Simulation summary

Task: estimate the r²SCAN result for Cd5ZnS2Te4 in Cm ((001) plane strained biaxially by +3%) (remark: doubtful: two programs disagree under PBEsol).
Answer: strain-induced change in total energy 12.93 meV atom⁻¹

Q: What does rev-vdW-DF2 give for Ga2Te5 in Cmc2_1 (uniaxially strained by -0.8% along [100])?
A: The strain-induced change in total energy is 0.363 meV atom⁻¹ and the uniaxial normal stress (compression negative) is -0.445 GPa.